Calculated properties

Q: What does r²SCAN give for Ga3PdMg3Si2 (P-62m)?
A: The real permittivity ε′ at 633 nm is 3.5 and the imaginary part of the dielectric constant at a wavelength of 633 nm is 36.